Computed values

Formula & Case & Theory & Remark & Mean ΔE$_{rxn}$ from zero up to this coverage [eV] & Mean energy change of the reaction on going from 12.6 nm⁻² to this coverage [eV] \\
\hline
Al(100) surface carrying 18.9 adsorbed sulfur atoms per nm², with no termination before adsorption & reaction 1/2 S2(g) → S(surface), 1.27 nm² cell & r2SCAN+rVV10 & this method missed its lab check; a rebuilt layer, which a real surface needn't reach & -2.70 & -2.76 \\